formula; symmetry; case; theory; remark; distance from the Na atom to its nearest neighbour, Sb (charge +1) [Å]; displacement of the Na atom from the lattice site (charge +1) [Å]
AlSb; F-43m; sodium substitutional on aluminum; DD-RSH-CAM; this charge state isn't settled; 2.98; 1.05